DFT results

Formula; Case; Method; Remark; Result
clean Ru(0001); O atom (bonded to 3 Ru of the surface) of adsorbed atomic O, coverage 0.99 × 10¹⁴ cm⁻²; r2SCAN ΔSCF on r2SCAN+rVV10 geometries; -; O 1s core-level binding energy relative to EF (calibrated against one experimental peak) 530.32 eV
In-Ga-Zn oxide (amorphous, 2:1:2 metal atomic ratio); O atom (neighbours Ga at 1.90 Å (which has 4 O), Zn at 1.97 Å (4 O), Zn at 2.00 Å (4 O), Zn at 2.13 Å (5 O)), quenched sample no. 3, free of defects; DFT-r2SCAN; "not checked against measurements; a learned potential made the glass"; O 1s binding energy shift in the initial-state approximation, relative to the O mean in the pristine film 0.52 eV
otherwise Cl-covered Si(001)-2×1; reaction SiHCl3(g) → SiCl3* + H* (dissociative adsorption) at the two atoms of one dimer (bare Si and bare Si), 2.36 nm² cell; RPBE//r2SCAN+rVV10; not checked against measurements; "energy change on reactant adsorption (adsorbed minus separated) 0.24 eV; E_rxn of the product vs. separated reactants -0.93 eV"
gas-phase reaction SiH3CH3 → SiHCH3 + H2; -; CCSD(T)//PBE0-D3(BJ); the same calculation in ωB97M-V missed its lab check on main-group barriers; Eyring activation enthalpy at 298 K (single step) 257.4 kJ/mol
4H-SiC; Ti–vacancy defect pair (Ti_Si–V_C), 4H polytype, charge -1, spin 1/2, on the hexagonal site of C and the quasi-cubic site of Si, about Cs symmetry, nucleus: Si with 3 C at 1.90 to 1.91 Å and 1 Ti at 2.63 Å, 2.63 Å from the atom with the most spin; DD-PBE0 on HSE06 geometries; the isotropic part lacks core polarization; "isotropic hyperfine constant a(²⁹Si) 31.1 MHz; ²⁹Si anisotropic HFCC A_aniso (A∥ = A_iso + 2A_aniso) 1.53 MHz"
self-trapped holes (a peroxide at charge +2) in amorphous In-Zn oxide (In:Zn = 1:1); on atoms within a few Å of an O site at the top of the valence band, originally bonded to Zn at 1.97 Å, Zn at 2.05 Å, In at 2.15 Å, In at 2.19 Å; HSE06 (relaxed in HSE06); "a learned potential made the glass; not checked against measurements, and a related check on crystals missed; one site in one model; includes a lasting rearrangement of the glass"; "charge-state transition level (2+/0) under the CBM 1.04 eV; charge-state transition level (2+/0) referenced to the VBM 1.13 eV"
In-Ga-Zn oxide (amorphous, 5:1:3 metal atomic ratio); O atom (bonded to 3 In at 2.10 to 2.19 Å), quenched sample no. 2, free of defects; LAK on r2SCAN geometries; "such values missed their lab check; a learned potential made the glass"; nuclear quadrupole coupling constant C_Q of ¹⁷O 2.79 MHz
aqueous [Ni(S2O3)(H2O)5]; "octahedral, triplet, ligand bound by 1 S; ligand, in any protonation state: thiosulfate"; B3LYP-D4/C-PCM with no outer waters; -; highest harmonic vibrational frequency 3827 cm⁻¹
a-InGaZnO₄ at a low density of 5.24 g/cm³; "O atom (bonded to 1 In, 1 Ga and 1 Zn; 2.90 Å from the defect) at an O vacancy holding one H (charge -1; as H on metal; the missing O was bonded to 2 In, 1 Ga and 1 Zn; nearest metals Zn at 1.8 Å, Ga at 1.9 Å, In at 2.0 Å, In at 2.6 Å and In at 3.8 Å)"; DFT-r2SCAN; "not checked against measurements; a learned potential made the glass; it may ionize in a larger cell; metals trap two of the electrons, and in HSE06 such forms are almost never as stable as charge +1; without the cell's charged background, about 0.2 eV higher per unit of positive charge; with the core hole its sign may differ"; "O 1s binding energy shift in the initial-state approximation, relative to the O mean in the pristine film -0.10 eV; initial-state oxygen 1s core-electron binding energy minus that of the same atom without the defect -0.11 eV"
SiH₄ on an a-Si₃N₄ slab with 4.3 F and 4.3 NH groups per nm²; adsorbed without dissociation, 0.86/nm²; RPA+rSE@PBEsol//r2SCAN+rVV10; "not checked against measurements; one small patch, and a learned potential made the glass; the surface is metastable, as it has a lower form"; adsorption energy, negative when adsorption is favourable -0.26 eV
CHNH₂* on Co/Si-terminated CoSi(100); -; r2SCAN+rVV10//rev-vdW-DF2; "the same calculation in rev-vdW-DF2 missed its lab check; the slab's lower magnetic state isn't used"; ΔEf (vs. CH₄(g), NH₃(g), H₂(g)) 0.71 eV
gas-phase reaction CF3Cl → CF2Cl + F; -; a collision-limit estimate on CCSD(T)//PBE0-D3(BJ); not checked against measurements; "upper bound on log10(k∞/s⁻¹) at 200 °C -37.9; upper bound on log10(k∞/s⁻¹) at 300 °C -28.1; upper bound on log10(k∞/s⁻¹) at 400 °C -21.2"